## VTaO4 (Cmmm), at 15 GPa
GGA-PBEsol results
magnetic moment: 0.31 μB/atom

## rhombohedral Cr$_4$SrO$_8$ (R$\bar{3}$m, No. 166)
r²SCAN results
magnetic moment: 0.77 μB/atom

## AuFeTe2 (P-3m1)
LDA results
magnetic moment: 0.00 μB/atom

## tetragonal VHfS$_4$ (P$\bar{4}$m2, No. 115)
vdW-DF results
magnetic moment: 0.18 μB/atom

## tetragonal Ni$_6$PtFe (P4/mmm, No. 123), [110], [001] shear strain component = +1.2%
GGA-PBEsol results
magnetic moment: 0.86 μB/atom

## hexagonal AgNi (P6$_3$/mmc, No. 194)
LDA results
remark: doubtful
magnetic moment: 0.05 μB/atom

## MgCo7O8 (P3m1)
GGA-PBE results
remark: not the ground state
magnetic moment: 1.31 μB/atom

## hexagonal V$_2$Cs$_3$F$_9$ (P6$_3$/mmc, No. 194)
r²SCAN results
magnetic moment: 0.29 μB/atom

## orthorhombic PdPt$_3$Co$_4$ (Pmmm, No. 47), at a pressure of 16 GPa
LDA results
magnetic moment: 1.01 μB/atom

## hexagonal TlZnGd (P6$_3$/mmc, No. 194)
GGA-PBEsol results
magnetic moment: 2.45 μB/atom

## MoFeIr2B2 (Pmn21)
GGA-PBEsol results
magnetic moment: 0.34 μB/atom

## Co4InBi (P-6m2)
SCAN results
magnetic moment: 0.93 μB/atom

## trigonal Zn$_7$Co$_2$MgO$_{10}$ (P3m1, No. 156)
r²SCAN results
magnetic moment: 0.30 μB/atom

## orthorhombic iron monoboride (Pnma, No. 62), +0.5% [001] uniaxial strain
GGA-PBEsol results
magnetic moment: 0.55 μB/atom
measured: unstrained FeB (Pnma): saturation moment per atom 0.56 μB (extrapolated to 0 K)

## Fe (Im-3m)
GGA-PBEsol results
magnetic moment: 2.12 μB/atom
measured: saturation moment per atom 2.216 μB (α, bcc)

## trigonal FeCrAs$_2$ (P$\bar{3}$m1, No. 164), biaxial ε$_∥$ = +1.5%, (0001) plane
WC results
magnetic moment: 0.62 μB/atom